Simulation summary

With r2SCAN+rVV10, we obtain for a bilayer of MoSiGeN4 (N-Si-N-Mo-N-Ge-N from the bottom) midway between AbBcBbA BaAcAaB and AbBcBbA CbBaBbC stacking (sites lettered from the bottom, anions in capitals) (remark: not checked against measurements) an energy above the AbBcBbA BaAcAaB stacking of 37.22 meV per unit cell, an interlayer distance between facing atomic planes of 3.023 Å and a dipole potential step (upper vacuum relative to lower vacuum) of -1061.7 mV.

Calculations on a bilayer of WSiGeN4 (N-Si-N-W-N-Ge-N from the bottom) on WSi2N4 with its upper layer shifted 5/6 of the cell's long diagonal from AbBcBbA AcCbCcA stacking (sites lettered from the bottom, anions in capitals, strained to a common lattice, AbBcBbA BaAcAaB is at 1/3) with r2SCAN+rVV10 (remark: not checked against measurements) yield an energy above the AbBcBbA BaAcAaB stacking of 65.73 meV per unit cell, an interlayer distance between facing atomic planes of 3.296 Å and a dipole potential step (upper vacuum relative to lower vacuum) of -552.8 mV.

With rev-vdW-DF2, we obtain for a bilayer of MoSiGeN4 (N-Ge-N-Mo-N-Si-N from the bottom) on WSi2N4 in AbBcBbA AcCbCcA stacking (sites lettered from the bottom, anions in capitals, strained to a common lattice) (remark: not checked against measurements) an energy above the AbBcBbA BaAcAaB stacking of 72.18 meV per unit cell, an interlayer distance between facing atomic planes of 3.423 Å and a dipole potential step (upper vacuum relative to lower vacuum) of 555.2 mV.